Simulation summary

Task: estimate the r²SCAN+SOC result for RbIrS2 (space group No. 164).
Answer: average electron effective mass 0.48 m₀

Q: What does PET-OMat-S (machine-learned potential) give for WRu2Ga (space group No. 123)?
A: The C44 is 131.2 GPa, the polycrystalline Poisson's ratio ν (Hill average) is 0.331, the longitudinal sound velocity vl (polycrystalline) is 5.347 km/s, the transverse wave speed cT in a polycrystalline solid is 2.687 km/s and the Debye temperature from elastic wave velocities is 368.8 K.